Simulation summary

* aqueous Zr–N bond cleavage by H₂O₂ (O–O bond intact) in the ZrF₃-NH₂ cluster model of an oxidized zirconium nitride surface, 3 additional explicit water molecules, 1 M etchant, pathway in which the metal first binds the incoming group: ωB97M-V/C-PCM//B3LYP-D4 (remark: this method missed its lab check; includes the metal's uptake of water; the metal may hold too few waters) reactant-complex free energy at 25 °C, referenced to the free reactants -170.2 kJ/mol, relative Gibbs energy of TS1 (Zr-O formation, 25 °C, separated reactants taken as zero) -154.2 kJ/mol, Gibbs free energy at 25 °C of intermediate Int1 (after the metal binds a new ligand other than water, before bond cleavage) referenced to the infinitely separated reactants -155.7 kJ/mol, Gibbs free energy change from the isolated reactants to the second transition state (involving 3 H transfers) at 25 °C -133.0 kJ/mol, Gibbs free energy change at 25 °C from the separated reactants to the second intermediate, with the bond intact and a new non-water ligand on the metal center -184.8 kJ/mol, Gibbs free energy of TS3 (Zr-N bond cleavage) relative to the separated reactants at 25 °C -138.4 kJ/mol
* attack of F⁻(aq) that cleaves the Zr–O linkage in ZrF₃–OSi(OH)₃ (a molecular model of zirconium silicate), 3 additional explicit water molecules, 1 M etchant, pathway in which the metal first binds the incoming group: LC-ωPBE-D3(BJ)/SMD//B3LYP-D4 (remark: this method missed its lab check; includes the metal's uptake of water; the metal may hold too few waters; forms with a further bridge, which can be much lower, were left out) reactant-complex free energy at 25 °C, referenced to the free reactants -76.0 kJ/mol, relative Gibbs energy of TS1 (Zr-F formation, 25 °C, separated reactants taken as zero) -40.7 kJ/mol, Gibbs free energy at 25 °C of intermediate Int1 (after the metal binds a new ligand other than water, before bond cleavage) referenced to the infinitely separated reactants -96.6 kJ/mol, Gibbs free energy change from the isolated reactants to the second transition state (involving 2 H transfers) at 25 °C -59.4 kJ/mol, Gibbs free energy change at 25 °C from the separated reactants to the second intermediate, with the bond intact and a new non-water ligand on the metal center -70.5 kJ/mol, free energy of the product complex with respect to the isolated reactants at 25 °C -76.6 kJ/mol
* P–O bond cleavage in PO(OH)₂-OSi(OH)₃ (a cluster model of phosphosilicate glass) by HF in aqueous solution, microsolvated by 3 extra waters, 1 mol/L etchant, associative route: ωB97M-V/C-PCM//B3LYP-D4 (remark: this method missed its lab check) reactant-complex free energy at 25 °C, referenced to the free reactants -13.5 kJ/mol
* the aqueous cleavage of the Si-H bond of Si(SiH3)2F-H (a cluster model of silicon) by water (helped by H3PO4), 3 further explicit waters, etchant at 1 mol/L, associative path: PBE0-D3(BJ)/SMD//B3LYP-D4 (remark: this method missed its lab check) reactant-complex free energy at 25 °C, referenced to the free reactants 12.3 kJ/mol, relative Gibbs energy of TS1 (Si-O formation, 25 °C, separated reactants taken as zero) 82.2 kJ/mol, Gibbs free energy at 25 °C of adduct intermediate Int1 referenced to the infinitely separated reactants 60.5 kJ/mol, ΔG of the second intermediate vs. separated reactants (adduct, 25 °C) 60.2 kJ/mol, free energy of the third TS referenced to infinitely separated reactants (Si–H breaks and H transfer) at 25 °C 73.5 kJ/mol, free energy of the product complex with respect to the isolated reactants at 25 °C -41.9 kJ/mol
* the aqueous cleavage of the Si-N bond of Si(NH2)2(OH)-N(SiH3)2 (a cluster model of silicon nitride) by HO2⁻ (keeping its O-O bond), 3 further explicit waters, etchant at 1 mol/L, associative path: r2SCAN-D4/SMD//B3LYP-D4 (remark: this method missed its lab check) reactant-complex free energy at 25 °C, referenced to the free reactants -11.1 kJ/mol, relative Gibbs energy of TS1 (Si-O formation, 25 °C, separated reactants taken as zero) 41.0 kJ/mol, Gibbs free energy at 25 °C of adduct intermediate Int1 referenced to the infinitely separated reactants -2.9 kJ/mol, ΔG of the second intermediate vs. separated reactants (adduct, 25 °C) 42.1 kJ/mol, Gibbs free energy of TS3 (Si-N bond cleavage) relative to the separated reactants at 25 °C 45.3 kJ/mol, free energy of the product complex with respect to the isolated reactants at 25 °C -37.9 kJ/mol
* the aqueous cleavage of the Si-Si bond of SiH2(SiH3)-SiH3 (a cluster model of silicon) by HF2⁻, 1 further explicit water, etchant at 1 mol/L, associative path: DLPNO-CCSD(T)/CBS//B3LYP-D4 plus ωB97M-V/SMD solvation (remark: this method missed its lab check; with so few waters the separated reactants lie too high, so the etchant seems too reactive) reactant-complex free energy at 25 °C, referenced to the free reactants 35.8 kJ/mol, relative Gibbs energy of TS1 (Si-F formation, 25 °C, separated reactants taken as zero) 75.3 kJ/mol, G(adduct intermediate) − G(separated reactants) at 25 °C 70.5 kJ/mol, relative Gibbs energy of TS2 at 25 °C (Si-Si bond cleavage and 2 H transfers, separated reactants = 0) 122.7 kJ/mol, free energy of the product complex with respect to the isolated reactants at 25 °C -59.3 kJ/mol
* aqueous-phase reaction of H2O with SiH(SiH₃)₂-SiH₃ (Si cluster model) that breaks the Si-Si bond, no-adduct direct mechanism, +1 explicit H2O, neat water: ωB97M-V/SMD//B3LYP-D4 (remark: this method missed its lab check) reactant-complex free energy at 25 °C, referenced to the free reactants 19.5 kJ/mol, free energy of the product complex with respect to the isolated reactants at 25 °C -31.5 kJ/mol
* aqueous acid attack by H₃O⁺ on cluster-modeled low-k organosilicate (Si(CH₃)₃-OH) with hydrolytic Si-O bond rupture, 3 extra explicit H2O, [etchant] = 1 M, direct route, no adduct: LC-ωPBE-D3(BJ)/SMD//B3LYP-D4 (remark: this method missed its lab check; probably too high, as the hydronium must stay beside the bond) reactant-complex free energy at 25 °C, referenced to the free reactants 30.9 kJ/mol, Gibbs energy of the transition state relative to the separated reactants (Si-O forms and Si-O breaks, 25 °C) 70.8 kJ/mol
* aqueous-phase scission of the silicon–nitrogen bond in Si(OH)₃-N(CH₃)SiH₃ (a molecular model for SiCN) by the HF₂⁻ ion, microsolvated by 3 extra waters, 1 mol/L etchant, associative route: r2SCAN-D4/SMD//B3LYP-D4 (remark: this method missed its lab check) reactant-complex free energy at 25 °C, referenced to the free reactants -1.4 kJ/mol, relative Gibbs energy of TS1 (Si-F formation, 25 °C, separated reactants taken as zero) 43.0 kJ/mol, G(adduct intermediate) − G(separated reactants) at 25 °C -14.1 kJ/mol, ΔG_TS2 relative to the free reactants (Si-N breaking, T = 25 °C) -13.0 kJ/mol, free energy of the product complex with respect to the isolated reactants at 25 °C -52.4 kJ/mol
* the aqueous oxidation of the Ge-Ge bond of GeH3-GeH3 (a cluster model of germanium) by peracetic acid with HF, 3 further explicit waters, etchant at 1 mol/L, its parts already together, one-step oxidation: LC-ωPBE-D3(BJ)/SMD//B3LYP-D4 (remark: this method missed its lab check) reactant-complex free energy at 25 °C, referenced to the free reactants 24.6 kJ/mol, relative Gibbs energy of the TS referenced to separated reactants (2 Ge-O bonds formed, Ge-Ge bond broken, O-O bond broken, H transferred, 25 °C) 183.1 kJ/mol, free energy of the product complex with respect to the isolated reactants at 25 °C -345.2 kJ/mol
* O-O-bond-conserving cleavage of the Si-N bond of Si(NH₂)F₂-NHSiH₃ by anionic HO₂⁻ in water (cluster model of silicon nitride), microsolvated by 3 extra waters, 1 mol/L etchant, associative route: ωB97M-V/SMD//B3LYP-D4 (remark: this method missed its lab check) reactant-complex free energy at 25 °C, referenced to the free reactants 14.2 kJ/mol, relative Gibbs energy of TS1 (Si-O formation, 25 °C, separated reactants taken as zero) 31.2 kJ/mol, Gibbs free energy at 25 °C of adduct intermediate Int1 referenced to the infinitely separated reactants -25.0 kJ/mol, Gibbs free energy of the second transition state (H transfer) relative to the separated reactants at 25 °C -3.8 kJ/mol, ΔG of the second intermediate vs. separated reactants (adduct, 25 °C) -12.9 kJ/mol, ΔG of TS3 vs. separated reactants (Si-O bond forming, 2 H transfers, 25 °C) 11.4 kJ/mol
* reaction in water in which H₂O₂, acting with NH₃, oxidizes the Si–Ge bond of SiH₃-GeH₃ (a molecular model of SiGe), stepwise oxidation mechanism, with 3 additional explicit waters, etchant as a preformed complex at 1 M: ωB97M-V/SMD//B3LYP-D4 (remark: this method missed its lab check) reactant-complex free energy at 25 °C, referenced to the free reactants 27.2 kJ/mol, relative Gibbs energy of TS1 (Si-O formation, 25 °C, separated reactants taken as zero) 57.1 kJ/mol, G(adduct intermediate) − G(separated reactants) at 25 °C 53.6 kJ/mol, Gibbs free energy of TS2 (Ge–O bond formation, Si–Ge and O–O bond cleavage, H transfer) relative to the separated reactants at 25 °C 82.3 kJ/mol, free energy of the product complex with respect to the isolated reactants at 25 °C -394.6 kJ/mol
* the aqueous cleavage of the Si-O bond of Si(OH)3-OB(OH)2 (a cluster model of borosilicate glass) by HF2⁻ with NH4⁺, 3 further explicit waters, etchant at 1 mol/L, its parts already together, associative path: PBE0-D3(BJ)/SMD//B3LYP-D4 (remark: this method missed its lab check) reactant-complex free energy at 25 °C, referenced to the free reactants 1.7 kJ/mol, relative Gibbs energy of TS1 (Si-F formation, 25 °C, separated reactants taken as zero) 40.3 kJ/mol, Gibbs free energy at 25 °C of adduct intermediate Int1 referenced to the infinitely separated reactants 25.4 kJ/mol, Gibbs free energy change from the isolated reactants to the second transition state (involving 2 H transfers) at 25 °C 33.5 kJ/mol, ΔG of the second intermediate vs. separated reactants (adduct, 25 °C) 30.0 kJ/mol, Gibbs free energy of TS3 (Si-O bond cleavage) relative to the separated reactants at 25 °C 34.5 kJ/mol
* Si–N bond-breaking reaction between OH⁻ and a cluster mimicking silicon nitride (SiF₃-N(SiH₃)₂) under aqueous conditions, microsolvated by 6 extra waters, 1 mol/L etchant, associative route: ωB97M-V/C-PCM//B3LYP-D4 (remark: this method missed its lab check) reactant-complex free energy at 25 °C, referenced to the free reactants 35.8 kJ/mol, Gibbs free energy at 25 °C of adduct intermediate Int1 referenced to the infinitely separated reactants -78.7 kJ/mol, ΔG of the second intermediate vs. separated reactants (adduct, 25 °C) -38.4 kJ/mol, Gibbs free energy of TS3 (3 H transfers) relative to the separated reactants at 25 °C 7.1 kJ/mol, relative free energy ΔG of the adduct INT3 at 25 °C with the separated reactants as reference -60.3 kJ/mol, free energy of the product complex with respect to the isolated reactants at 25 °C -89.4 kJ/mol
* aqueous Al-N scission with H₃PO₄ as the etching species (Al(OH)F(H₂O)-NHAl(OH)₂(H₂O) cluster for AlN), 3 additional explicit water molecules, 1 M etchant, pathway in which the metal first binds the incoming group: LC-ωPBE-D3(BJ)/SMD//B3LYP-D4 (remark: this method missed its lab check; includes the metal's uptake of water; the metal may hold too few waters; forms with a further bridge, which can be much lower, were left out) reactant-complex free energy at 25 °C, referenced to the free reactants -28.2 kJ/mol, relative Gibbs energy of TS1 (Al-O formation, 25 °C, separated reactants taken as zero) -14.7 kJ/mol, G(intermediate) − G(separated reactants) at 25 °C (bond intact, new non-aqua ligand on the metal) -72.6 kJ/mol, free energy of the product complex with respect to the isolated reactants at 25 °C -112.7 kJ/mol
* oxidation in aqueous solution of the Si-Si bond in Si(OH)F-Si on an edge of a ten-silicon-atom cage capped with H, mimicking a (100) face, by H₂O₂ together with NH₃, stepwise oxidation mechanism, with 3 additional explicit waters, etchant as a preformed complex at 1 M: ωB97M-V/SMD//B3LYP-D4 (remark: this method missed its lab check) reactant-complex free energy at 25 °C, referenced to the free reactants 7.8 kJ/mol, free energy of TS1 (Si–O formation with H transfer) relative to the isolated reactants at 25 °C 32.8 kJ/mol, G(adduct intermediate) − G(separated reactants) at 25 °C -1.6 kJ/mol, G_rel of TS2 (Si–O formation + Si–Si scission + O–O scission + H transfer, 25 °C, zero at isolated reactants) 16.6 kJ/mol, free energy of the product complex with respect to the isolated reactants at 25 °C -515.4 kJ/mol
* silicon–carbon bond scission by the NH₂O⁻ ion in water for SiC or SiCO modeled as the cluster Si(OH)₂F-CH₂SiH₃, microsolvated by 3 extra waters, 1 mol/L etchant, associative route: ωB97M-V/C-PCM//B3LYP-D4 (remark: this method missed its lab check) reactant-complex free energy at 25 °C, referenced to the free reactants -41.5 kJ/mol, first transition-state Gibbs energy referenced to infinitely separated reactants (silicon–oxygen bond formation and 2 hydrogen transfers, 25 °C) 26.8 kJ/mol, Gibbs free energy at 25 °C of adduct intermediate Int1 referenced to the infinitely separated reactants -22.0 kJ/mol, Gibbs energy at 25 °C of the second transition state, where the silicon–oxygen bond forms, referenced to infinitely separated reactants 50.2 kJ/mol, ΔG of the second intermediate vs. separated reactants (adduct, 25 °C) 37.1 kJ/mol, G_rel(TS3) referenced to separated reactants, Si-C bond cleavage plus H transfer, 25 °C 100.7 kJ/mol